Relaxed structures from a DFT study of a Ga vacancy near the interface of Al2O3 on Ga-terminated GaAs(001)

They can include metastable forms and reference structures, such as a clean host or a free molecule. Learned potentials proposed many of the starting structures, and made any amorphous part.

A periodic cell (Al56As48Ga55H2O95, charge +3), relaxed in HSE06:
256
Lattice="11.3358 0 0 0 11.3358 0 -0.0466 0.1965 31.2178" pbc="T T T"
O 1.77 4.118 0.225
Ga 8.648 8.678 0.167
Ga 2.57 8.802 0.237
Ga 8.144 2.729 0.277
Ga 5.768 5.485 0.343
Ga 0.115 11.227 0.315
Ga 5.244 0.455 0.493
Ga 2.845 2.894 0.964
As 9.793 4.276 1.398
As 1.242 7.136 1.484
As 7.036 7.249 1.497
As 4.079 10.036 1.72
As 9.871 10.037 1.75
As 1.31 1.327 1.907
As 6.939 1.438 1.888
As 4.345 4.418 1.975
Ga 8.423 5.715 2.914
Ga 11.185 2.939 2.992
Ga 2.655 5.808 3.034
Ga 5.57 8.57 3.009
Ga 11.26 8.505 3.05
Ga 8.415 11.348 3.198
Ga 5.667 2.933 3.337
Ga 2.743 11.327 3.29
As 9.806 7.097 4.449
As 9.809 1.531 4.517
As 1.29 4.318 4.459
As 4.113 7.184 4.48
As 6.957 9.923 4.534
As 4.164 1.474 4.618
As 7.096 4.404 4.577
As 1.277 9.899 4.583
Ga 11.21 0.059 5.908
Ga 2.688 2.904 5.925
Ga 5.533 5.745 5.895
Ga 11.216 5.713 5.89
Ga 8.389 8.495 5.898
Ga 8.425 2.917 5.968
Ga 2.716 8.534 5.969
Ga 5.576 11.366 5.97
As 4.134 4.294 7.348
As 9.787 9.958 7.322
As 1.287 1.465 7.358
As 6.991 1.475 7.363
As 9.833 4.317 7.381
As 1.269 7.12 7.371
As 6.948 7.125 7.358
As 4.128 9.961 7.372
Ga 2.7 5.699 8.735
Ga 8.411 11.389 8.741
Ga 5.534 2.842 8.767
Ga 11.204 2.868 8.767
Ga 8.366 5.702 8.75
Ga 5.523 8.532 8.756
Ga 11.171 8.553 8.768
Ga 2.702 11.37 8.755
As 6.964 9.97 10.136
As 4.132 1.389 10.228
As 9.803 1.448 10.223
As 1.277 4.296 10.162
As 6.981 4.255 10.186
As 4.093 7.12 10.18
As 9.719 7.142 10.225
As 1.26 9.981 10.199
Ga 2.662 2.84 11.517
Ga 5.539 5.683 11.515
Ga 11.177 5.702 11.548
Ga 8.369 2.836 11.63
Ga 2.633 8.515 11.567
Ga 8.307 8.619 11.612
Ga 5.618 11.309 11.621
Ga 11.225 11.402 11.652
As 4.1 4.262 12.882
As 9.798 4.313 13.013
As 1.197 7.129 13.027
As 4.152 9.788 13.043
As 6.935 1.425 13.099
As 1.343 1.5 13.066
As 6.812 7.15 13.051
As 9.77 9.954 13.052
Ga 2.742 5.707 14.244
Ga 5.38 2.854 14.356
Ga 8.363 5.762 14.356
As 4.79 7.769 14.406
Ga 2.862 11.394 14.373
Ga 0.015 3.073 14.473
Ga 11.095 8.496 14.487
Ga 8.416 11.369 14.479
As 6.869 4.33 15.598
As 1.342 10.016 15.631
As 9.873 1.576 15.785
As 4.126 1.48 15.912
As 1.511 4.43 16.024
As 9.714 7.025 15.955
As 7.345 10.179 16.391
H 6.116 5.133 16.626
Ga 5.474 8.573 16.696
Ga 8.274 2.961 16.941
Ga 0.166 0.289 17.007
Ga 5.913 0.545 17.292
Ga 0.183 6.039 17.374
Ga 2.612 2.648 17.547
Ga 8.253 8.185 17.557
Ga 2.233 9.053 17.621
O 7.015 1.917 17.934
O 0.834 7.792 17.947
O 4.066 8.829 17.904
O 6.485 7.682 18.064
O 1.335 1.271 18.16
O 8.772 3.806 18.459
O 11.186 10.46 18.454
O 3.529 3.676 18.7
O 4.846 11.337 18.718
Al 11.068 8.776 18.931
O 11.297 5.162 18.986
O 9.45 8.039 19.001
O 2.296 10.078 19.237
Al 7.606 2.439 19.545
Al 4.059 9.858 19.542
Al 1.098 11.396 19.584
Al 10.075 3.907 19.687
Al 5.928 7.634 19.852
O 6.481 3.753 20.121
Al 4.542 3.955 20.103
Al 5.293 0.782 20.209
O 9.238 2.303 20.235
O 5.002 5.929 20.194
O 7.008 0.79 20.333
O 0.43 3.238 20.35
Al 1.268 4.884 20.307
O 1.858 6.666 20.339
O 7.44 6.866 20.427
O 6.286 9.394 20.431
O 4.226 8.295 20.62
Al 8.924 7.73 20.714
O 0.039 8.678 20.673
O 4.463 2.199 20.843
O 10.943 11.339 20.8
O 9.121 4.88 20.919
Al 7.326 5.153 20.852
Al 3.512 6.602 20.929
O 1.902 0.937 20.975
O 3.018 4.614 21.146
O 4.294 10.922 21.126
O 8.825 9.401 21.23
Al 7.454 10.564 21.253
Al 9.792 1.19 21.38
Al 0.56 7.138 21.506
Al 0.952 2.249 21.677
Al 10.477 9.879 21.685
O 0.333 5.333 21.77
Al 3.405 1.177 21.854
O 9.945 7.135 22.09
Al 5.094 9.358 22.113
O 8.635 0.31 22.26
O 6.83 5.224 22.545
Al 10.004 5.258 22.485
O 10.816 1.937 22.613
O 2.245 2.713 22.808
O 3.592 6.648 22.756
O 6.51 10.387 22.833
O 6.081 7.92 22.927
Al 2.989 4.439 22.966
O 1.06 7.701 23.084
O 6.708 2.114 23.286
Al 5.418 6.227 23.262
O 4.069 0.774 23.417
O 9.041 3.857 23.364
O 3.703 9.385 23.38
O 10.82 9.747 23.384
Al 7.251 3.797 23.548
O 4.646 4.443 23.506
Al 7.714 0.381 23.799
Al 2.677 7.918 23.79
Al 10.674 7.615 23.925
Al 9.885 2.468 24.042
O 10.646 5.825 24.089
Al 7.148 8.901 24.067
O 1.557 0.684 24.268
Al 5.369 1.577 24.286
Al 3.144 10.865 24.409
O 2.095 4.434 24.52
Al 0.459 10.667 24.548
Al 1.589 2.579 24.642
O 8.286 10.191 24.553
O 8.841 7.823 24.692
O 8.812 1.402 24.872
O 11.208 3.099 24.972
O 5.285 6.329 25.001
O 1.87 9.668 25.007
O 6.476 0.509 25.235
O 6.78 4.216 25.169
Al 4.981 4.476 25.324
O 4.612 2.659 25.416
O 2.38 7.174 25.448
Al 10.868 4.798 25.465
Al 9.519 9.404 25.529
O 11.085 8.213 25.605
O 6.108 8.967 25.577
O 10.655 10.792 25.864
O 4.047 11.392 25.884
Al 2.273 5.452 26.007
Al 1.403 8.453 26.243
Al 5.84 7.339 26.304
O 2.042 2.296 26.387
O 9.381 5.122 26.369
Al 5.688 10.527 26.392
Al 7.828 1.154 26.461
Al 8.943 7.108 26.529
Al 3.721 1.722 26.578
O 3.801 4.875 26.604
Al 7.578 4.569 26.731
O 0.667 5.239 26.729
O 7.319 6.505 26.768
O 7.931 2.791 27.054
O 8.883 8.914 27.101
O 4.631 7.239 27.568
Al 10.56 11.098 27.597
O 6.716 11.48 27.622
O 9.099 0.7 27.818
Al 0.869 2.307 27.794
O 6.065 4.529 27.824
O 2.112 9.016 27.763
O 4.841 9.838 27.839
O 0.72 0.563 28.049
O 10.677 3.171 28
O 9.921 6.915 28.012
O 4.359 1.655 28.191
Al 10.354 5.171 28.152
Al 4.524 5.543 28.252
Al 3.767 8.53 28.402
Al 9.018 2.654 28.451
O 11.019 9.698 28.532
O 8.627 4.509 28.79
Al 9.663 8.553 28.786
Al 4.824 11.299 28.785
Al 1.44 10.346 28.936
O 3.006 5.412 29.032
O 1.883 2.852 29.116
Al 7.691 11.449 29.243
Al 6.942 4.846 29.323
O 3.034 11.289 29.296
Al 3.146 1.718 29.518
O 0.09 5.348 29.595
O 5.661 6.013 29.749
O 8.424 9.834 29.723
Al 1.723 4.6 29.769
O 8.281 1.841 29.891
O 3.529 8.484 30.076
O 6.004 11.439 30.091
H 10.745 0.923 30.397
O 9.776 7.715 30.484
O 1.185 10.134 30.715
O 6.888 4.215 30.952
O 3.931 1.958 31.052
Ga 10.851 6.25 31.153

A periodic cell (Al56As48Ga55H2O95, charge +2, net moment 1 μB), relaxed in HSE06:
256
Lattice="11.3358 0 0 0 11.3358 0 -0.0466 0.1965 31.2178" pbc="T T T"
O 1.775 4.122 0.216
Ga 8.651 8.68 0.169
Ga 2.568 8.81 0.24
Ga 8.147 2.734 0.282
Ga 5.769 5.49 0.346
Ga 0.118 11.239 0.32
Ga 5.243 0.463 0.494
Ga 2.847 2.901 0.963
As 9.793 4.285 1.399
As 1.24 7.145 1.485
As 7.037 7.256 1.496
As 4.077 10.048 1.718
As 9.871 10.046 1.747
As 1.311 1.339 1.911
As 6.936 1.446 1.889
As 4.344 4.425 1.977
Ga 8.424 5.726 2.922
Ga 11.184 2.952 3.001
Ga 2.658 5.823 3.042
Ga 5.571 8.584 3.009
Ga 11.258 8.515 3.057
Ga 8.415 0.02 3.201
Ga 5.667 2.943 3.346
Ga 2.744 11.337 3.297
As 9.805 1.544 4.515
As 1.288 4.335 4.461
As 9.806 7.108 4.455
As 4.115 7.207 4.476
As 6.956 9.934 4.535
As 4.161 1.488 4.625
As 7.095 4.418 4.58
As 1.274 9.912 4.587
Ga 11.206 0.076 5.916
Ga 2.688 2.925 5.936
Ga 11.217 5.727 5.905
Ga 5.537 5.774 5.897
Ga 8.388 8.509 5.911
Ga 5.573 0.039 5.98
Ga 8.425 2.929 5.976
Ga 2.717 8.55 5.978
As 4.131 4.338 7.337
As 9.785 9.975 7.326
As 1.283 1.482 7.357
As 6.99 1.487 7.363
As 9.83 4.33 7.385
As 1.271 7.139 7.377
As 6.95 7.143 7.37
As 4.127 9.972 7.382
Ga 5.532 2.884 8.745
Ga 8.4 0.058 8.757
Ga 11.205 2.886 8.779
Ga 2.709 5.734 8.758
Ga 8.373 5.72 8.769
Ga 5.526 8.548 8.783
Ga 11.17 8.572 8.781
Ga 2.698 11.389 8.762
As 4.123 1.455 10.18
As 9.798 1.46 10.222
As 1.274 4.324 10.162
As 6.978 4.269 10.185
As 4.099 7.146 10.213
As 9.725 7.161 10.237
As 1.264 9.99 10.205
As 6.952 9.995 10.16
Ga 2.658 2.867 11.518
Ga 5.536 5.677 11.542
Ga 8.369 2.852 11.636
Ga 11.207 5.744 11.576
Ga 2.66 8.574 11.623
Ga 8.276 8.603 11.638
Ga 5.56 11.37 11.593
Ga 11.216 11.406 11.653
As 4.072 4.273 12.898
As 9.816 4.322 13.004
As 4.177 9.904 13.03
As 9.769 9.94 13.047
As 6.931 1.436 13.083
As 1.317 1.528 13.054
As 1.262 7.115 13.067
As 6.821 7.113 13.089
Ga 2.863 0.11 14.331
Ga 5.378 2.867 14.344
Ga 2.875 5.775 14.392
Ga 8.391 5.752 14.353
Ga -0.001 3.073 14.471
As 4.74 7.663 14.456
Ga 11.124 8.488 14.473
Ga 8.394 11.349 14.46
As 6.883 4.325 15.593
As 1.363 10.03 15.609
As 9.861 1.55 15.769
As 4.112 1.508 15.914
As 1.487 4.407 16.02
As 9.723 7.031 15.954
As 7.265 10.121 16.322
H 6.144 5.129 16.629
Ga 5.429 8.443 16.695
Ga 8.263 2.927 16.925
Ga 0.165 0.277 16.992
Ga 5.894 0.516 17.254
Ga 0.175 6.018 17.364
Ga 2.579 2.669 17.536
Ga 8.246 8.205 17.537
Ga 2.226 9.036 17.596
O 7.004 1.879 17.931
O 0.831 7.778 17.945
O 4.048 8.788 17.922
O 6.492 7.667 18.088
O 1.319 1.264 18.162
O 11.175 10.453 18.45
O 8.76 3.76 18.462
O 3.466 3.691 18.731
O 4.852 11.296 18.704
Al 11.065 8.766 18.917
O 11.285 5.152 18.992
O 9.439 8.048 18.999
O 2.283 10.066 19.228
Al 7.613 2.428 19.527
Al 4.039 9.834 19.52
Al 1.091 11.388 19.567
Al 10.072 3.89 19.683
Al 5.938 7.624 19.858
O 6.476 3.737 20.116
Al 4.534 3.939 20.101
Al 5.306 0.757 20.178
O 5.012 5.915 20.207
O 7.016 0.77 20.335
O 9.234 2.292 20.25
Al 1.275 4.864 20.293
O 1.866 6.648 20.335
O 0.429 3.22 20.353
O 7.444 6.854 20.443
O 6.3 9.373 20.46
O 4.23 8.284 20.622
Al 8.926 7.727 20.708
O 0.04 8.661 20.664
O 4.467 2.172 20.819
Al 7.319 5.139 20.848
O 10.945 11.327 20.804
O 9.115 4.864 20.919
Al 3.517 6.588 20.928
O 1.902 0.919 20.977
O 4.299 10.905 21.113
O 3.024 4.605 21.16
O 8.832 9.393 21.246
Al 7.461 10.555 21.261
Al 9.793 1.176 21.384
Al 0.566 7.122 21.494
Al 0.957 2.233 21.677
Al 10.489 9.862 21.679
Al 3.422 1.134 21.824
O 0.338 5.319 21.763
O 9.948 7.124 22.087
Al 5.1 9.345 22.098
O 8.635 0.305 22.271
O 6.826 5.21 22.546
Al 10.008 5.249 22.475
O 10.82 1.92 22.62
O 2.232 2.711 22.818
O 3.597 6.647 22.757
O 6.51 10.381 22.844
O 6.081 7.912 22.934
Al 2.984 4.424 22.97
O 1.063 7.691 23.075
O 6.709 2.108 23.289
Al 5.416 6.219 23.26
O 4.066 0.769 23.407
O 9.044 3.85 23.367
O 3.705 9.381 23.373
O 10.822 9.735 23.383
Al 7.255 3.79 23.548
O 4.64 4.436 23.513
Al 7.712 0.376 23.802
Al 2.68 7.913 23.781
Al 10.677 7.607 23.915
Al 9.886 2.458 24.041
O 10.649 5.816 24.084
Al 7.141 8.904 24.062
O 1.558 0.674 24.271
Al 5.365 1.572 24.279
Al 3.145 10.858 24.399
O 2.09 4.431 24.525
Al 0.46 10.658 24.544
Al 1.585 2.572 24.635
O 8.284 10.188 24.561
O 8.845 7.817 24.692
O 8.811 1.397 24.876
O 11.206 3.089 24.977
O 5.289 6.321 25.002
O 1.872 9.659 25
O 6.472 0.507 25.236
O 6.782 4.209 25.17
Al 4.982 4.47 25.323
O 4.612 2.651 25.414
O 2.383 7.169 25.445
Al 10.869 4.792 25.46
Al 9.521 9.396 25.524
O 11.088 8.204 25.6
O 6.106 8.965 25.578
O 10.658 10.784 25.862
O 4.045 11.385 25.878
Al 2.273 5.448 26.007
Al 1.406 8.447 26.236
Al 5.842 7.335 26.3
O 2.041 2.29 26.383
O 9.383 5.118 26.366
Al 5.687 10.524 26.39
Al 7.827 1.151 26.461
Al 8.945 7.106 26.524
Al 3.719 1.714 26.573
O 3.802 4.871 26.603
Al 7.58 4.566 26.732
O 0.665 5.234 26.728
O 7.321 6.503 26.769
O 7.929 2.787 27.055
O 8.887 8.912 27.099
O 4.632 7.239 27.566
Al 10.559 11.092 27.595
O 6.716 11.477 27.622
O 9.1 0.697 27.817
Al 0.867 2.303 27.787
O 6.064 4.527 27.823
O 2.112 9.015 27.756
O 4.84 9.838 27.838
O 0.718 0.559 28.045
O 10.676 3.168 28
O 9.921 6.913 28.009
Al 10.354 5.17 28.147
O 4.359 1.654 28.185
Al 4.524 5.543 28.25
Al 3.764 8.53 28.399
Al 9.017 2.651 28.452
O 11.02 9.694 28.531
O 8.624 4.509 28.785
Al 9.662 8.55 28.786
Al 4.826 11.298 28.785
Al 1.439 10.345 28.934
O 3 5.417 29.02
O 1.882 2.853 29.108
Al 7.691 11.448 29.245
Al 6.94 4.847 29.323
O 3.033 11.29 29.289
Al 3.145 1.719 29.513
O 0.088 5.349 29.59
O 5.657 6.011 29.748
O 8.425 9.834 29.72
Al 1.72 4.603 29.761
O 8.281 1.841 29.892
O 3.518 8.49 30.07
O 6.003 11.441 30.09
H 10.752 0.933 30.395
O 9.775 7.715 30.48
O 1.185 10.145 30.713
O 3.93 1.964 31.043
O 6.889 4.218 30.951
Ga 10.853 6.251 31.155

A periodic cell (Al56As48Ga55H2O95, charge +2, net moment 1 μB), relaxed in HSE06:
256
Lattice="11.3358 0 0 0 11.3358 0 -0.0466 0.1965 31.2178" pbc="T T T"
O 1.801 4.141 0.218
Ga 8.687 8.706 0.169
Ga 2.584 8.842 0.244
Ga 8.177 2.755 0.28
Ga 5.805 5.521 0.349
Ga 0.148 11.281 0.324
Ga 5.273 0.492 0.488
Ga 2.887 2.93 0.96
As 9.819 4.317 1.413
As 1.262 7.18 1.495
As 7.068 7.299 1.502
As 4.102 10.089 1.722
As 9.899 10.09 1.749
As 1.346 1.381 1.921
As 6.959 1.487 1.895
As 4.372 4.468 1.98
Ga 8.459 5.778 2.933
Ga 11.228 3.004 3.012
Ga 5.613 8.645 3.017
Ga 2.696 5.878 3.056
Ga 11.295 8.571 3.066
Ga 8.453 0.077 3.209
Ga 2.785 0.056 3.309
Ga 5.705 3.002 3.355
As 9.841 1.608 4.53
As 1.321 4.397 4.48
As 9.839 7.172 4.469
As 4.16 7.276 4.487
As 4.195 1.557 4.639
As 7.129 4.484 4.597
As 1.311 9.976 4.603
As 6.991 10.008 4.556
Ga 11.251 0.153 5.934
Ga 11.256 5.802 5.924
Ga 5.585 5.861 5.919
Ga 8.433 8.586 5.928
Ga 5.62 0.134 6.004
Ga 2.729 3 5.96
Ga 8.471 3.008 5.996
Ga 2.774 8.633 5.991
As 9.83 10.058 7.346
As 1.322 1.565 7.39
As 7.022 1.599 7.4
As 4.165 4.439 7.355
As 9.866 4.417 7.418
As 1.329 7.22 7.382
As 6.998 7.233 7.403
As 4.173 10.073 7.408
Ga 2.76 0.164 8.806
Ga 8.44 0.152 8.766
Ga 5.58 3.037 8.784
Ga 11.25 2.982 8.815
Ga 2.745 5.826 8.793
Ga 8.423 5.82 8.818
Ga 5.581 8.663 8.807
Ga 11.253 8.666 8.78
As 4.16 1.624 10.214
As 9.824 1.556 10.233
As 1.318 4.426 10.216
As 4.136 7.267 10.24
As 9.841 7.256 10.242
As 1.342 10.071 10.239
As 7.001 10.107 10.195
As 6.983 4.441 10.272
Ga 5.618 0.221 11.585
Ga 11.282 0.174 11.634
Ga 2.723 3.033 11.617
Ga 8.382 2.955 11.64
Ga 8.413 8.715 11.598
Ga 11.27 5.838 11.659
Ga 5.535 5.887 11.669
Ga 2.714 8.638 11.697
As 9.804 4.404 13.014
As 9.861 10.054 13.027
As 4.168 10.176 12.989
As 1.327 1.633 13.063
As 6.951 1.584 13.128
As 4.125 4.445 13.058
As 7.048 7.289 13.104
As 1.344 7.19 13.204
Ga 8.503 0.17 14.401
Ga 2.838 0.273 14.412
Ga 5.521 3.092 14.504
Ga 11.233 3.067 14.453
Ga 8.294 5.654 14.453
Ga 11.115 8.568 14.508
Ga 2.754 5.704 14.634
As 5.742 8.743 14.669
As 1.339 10.111 15.633
As 9.777 1.664 15.845
H 3.754 6.531 15.846
As 6.628 4.708 15.919
As 9.681 7.036 15.922
As 4.076 1.686 15.982
As 1.302 4.335 16.05
As 7.294 10.102 16.064
Ga 5.005 7.563 16.764
Ga 8.045 3.074 16.901
Ga 0.074 0.304 17.012
Ga 5.813 0.435 17.111
Ga 0.045 5.976 17.381
Ga 8.075 8.071 17.457
Ga 2.393 2.704 17.625
Ga 2.095 8.975 17.591
O 6.944 1.771 17.877
O 0.692 7.747 17.922
O 3.859 8.502 17.922
O 6.364 7.56 18.108
O 1.246 1.239 18.203
O 11.11 10.429 18.438
O 8.685 3.671 18.504
O 4.883 11.053 18.583
Al 10.917 8.741 18.871
O 2.958 3.836 18.981
O 11.245 5.041 18.966
O 9.271 8.073 18.954
O 2.246 10.023 19.203
Al 7.594 2.335 19.485
Al 3.985 9.674 19.455
Al 1.048 11.332 19.583
Al 10.055 3.784 19.691
Al 5.925 7.524 19.901
Al 5.305 0.62 20.013
O 6.415 3.644 20.098
Al 4.444 3.902 20.134
O 9.22 2.169 20.219
Al 1.386 4.696 20.154
O 4.971 5.84 20.163
O 6.997 0.663 20.278
O 0.406 3.101 20.344
O 1.891 6.538 20.272
O 7.433 6.737 20.436
O 6.334 9.256 20.49
O 4.406 2.045 20.602
O 4.229 8.208 20.618
O -0.025 8.544 20.596
Al 8.88 7.669 20.701
Al 7.309 5.019 20.842
O 10.936 11.225 20.821
O 9.098 4.74 20.928
O 1.88 0.843 21.008
Al 3.505 6.506 20.951
O 4.309 10.81 21.017
O 3.09 4.563 21.278
O 8.824 9.32 21.29
Al 7.451 10.489 21.268
Al 9.789 1.093 21.386
Al 0.571 6.996 21.417
Al 3.47 0.982 21.705
Al 0.95 2.18 21.711
O 0.358 5.211 21.68
Al 10.497 9.747 21.672
O 9.932 7.029 22.052
Al 5.109 9.268 22.08
O 8.592 0.265 22.26
Al 10.04 5.168 22.438
O 6.784 5.131 22.534
O 10.8 1.84 22.631
O 3.609 6.641 22.772
O 6.485 10.328 22.842
O 2.157 2.714 22.872
O 6.084 7.85 22.939
Al 2.952 4.375 23.045
O 1.059 7.629 23
O 4.057 0.746 23.335
O 6.691 2.075 23.285
Al 5.402 6.166 23.288
O 3.696 9.359 23.328
O 9.044 3.803 23.377
O 10.822 9.663 23.378
Al 7.257 3.747 23.56
O 4.611 4.412 23.575
Al 7.694 0.333 23.798
Al 2.656 7.894 23.76
Al 10.685 7.543 23.88
Al 9.875 2.409 24.046
O 10.684 5.754 24.049
Al 7.139 8.857 24.056
O 1.557 0.626 24.276
Al 5.341 1.532 24.261
Al 3.137 10.831 24.354
O 8.281 10.143 24.545
Al 0.461 10.608 24.524
O 2.05 4.409 24.585
Al 1.559 2.531 24.651
O 8.851 7.769 24.68
O 8.795 1.351 24.876
O 11.185 3.036 24.998
O 5.31 6.286 25.03
O 1.876 9.597 24.951
O 6.459 0.472 25.225
O 6.792 4.175 25.184
O 4.609 2.611 25.414
Al 4.994 4.434 25.361
Al 10.887 4.756 25.448
O 2.376 7.134 25.436
Al 9.529 9.352 25.496
O 11.094 8.15 25.576
O 6.11 8.934 25.577
O 10.668 10.739 25.848
O 4.039 11.357 25.832
Al 2.271 5.428 26.042
Al 1.405 8.415 26.222
O 9.398 5.106 26.349
Al 5.858 7.312 26.314
O 2.035 2.249 26.391
Al 5.683 10.499 26.373
Al 7.82 1.128 26.456
Al 8.966 7.074 26.516
Al 3.71 1.673 26.562
O 3.802 4.842 26.627
Al 7.599 4.548 26.74
O 0.651 5.212 26.754
O 7.339 6.485 26.789
O 7.937 2.763 27.054
O 8.906 8.89 27.085
O 4.637 7.229 27.571
Al 10.557 11.06 27.579
O 6.712 11.458 27.616
O 2.112 9.007 27.737
O 9.099 0.669 27.816
Al 0.869 2.281 27.798
O 6.067 4.516 27.828
O 4.833 9.832 27.826
O 0.71 0.539 28.045
O 10.684 3.152 28.009
O 9.937 6.896 28.009
Al 10.389 5.158 28.13
O 4.367 1.635 28.169
Al 4.526 5.534 28.255
Al 9.024 2.644 28.449
Al 3.76 8.523 28.39
O 11.031 9.675 28.531
O 8.627 4.502 28.758
Al 9.674 8.532 28.776
Al 4.843 11.289 28.779
Al 1.444 10.339 28.932
O 2.994 5.432 29.016
O 1.892 2.846 29.11
Al 7.708 11.444 29.234
Al 6.954 4.856 29.316
O 3.043 11.289 29.288
Al 3.164 1.718 29.507
O 0.094 5.339 29.598
O 5.665 6.014 29.748
O 8.439 9.833 29.715
Al 1.727 4.599 29.761
O 8.297 1.843 29.895
O 3.51 8.511 30.062
O 6.019 11.446 30.087
H 10.787 0.99 30.407
O 9.796 7.723 30.483
O 1.192 10.168 30.717
O 3.958 1.989 31.031
O 6.931 4.253 30.956
Ga 10.874 6.262 31.156
